{"compound": "Cu (copper)", "space_group": "Fm3̄m", "system": "under [111] uniaxial tensile stress", "method": "DFT-r2SCAN", "remark": "not checked against measurements; approximate; only a few wavevectors were tested", "true stress at the first instability (an elastic one) [GPa]": 19.1, "engineering tensile strain at the first instability [%]": 11.5}
{"compound": "WSi₂ (tungsten disilicide)", "space_group": "I4/mmm", "system": "C11b phase, strained along the (100) normal, no lateral cell relaxation", "method": "DFT-r2SCAN", "remark": "not checked against measurements; approximate; only a few wavevectors were tested", "true stress at the first instability (by a soft phonon) [GPa]": 43.3, "engineering tensile strain at the first instability [%]": 15.3}
{"compound": "Ir (iridium)", "space_group": "Fm3̄m", "system": "uniaxial tension along [111] superimposed on a constant hydrostatic pressure of 4 GPa, other stress components relaxed, stress and strain relative to the hydrostatic state", "method": "DFT-r2SCAN", "remark": "not checked against measurements; approximate; only a few wavevectors were tested", "true stress at the first instability (by a soft phonon) [GPa]": 39.8, "engineering tensile strain at the first instability [%]": 7.7}
{"compound": "TiN (titanium nitride)", "space_group": "Fm3̄m", "system": "under [221] uniaxial tensile stress", "method": "DFT-r2SCAN", "remark": "not checked against measurements; approximate; only a few wavevectors were tested", "true stress at the first instability (by a soft phonon) [GPa]": 45.5, "engineering tensile strain at the first instability [%]": 12.5}
{"compound": "MgO (magnesium oxide)", "space_group": "Fm3̄m", "system": "under [100] uniaxial tensile stress", "method": "DFT-r2SCAN", "remark": "not checked against measurements; approximate; only a few wavevectors were tested", "true stress at the first instability (by a soft phonon) [GPa]": 15.0, "engineering tensile strain at the first instability [%]": 10.0}
{"compound": "LiNbO₃ (lithium niobate)", "space_group": "R3c", "system": "LiNbO3-type structure, in hydrostatic tension", "method": "DFT-r2SCAN", "remark": "not checked against measurements; approximate; only a few wavevectors were tested", "true stress at the first instability (an elastic one) [GPa]": 8.78, "engineering mean linear strain at the first instability [%]": 4.0}